First-principles data

PBE+D4 gives Zn3HgTe4 in P-43m (P-42m order) (remark: doubtful: it includes the strain energy of another functional's geometry) an energy difference ΔE with respect to the P-43m ordered configuration of -0.051 meV atom⁻¹.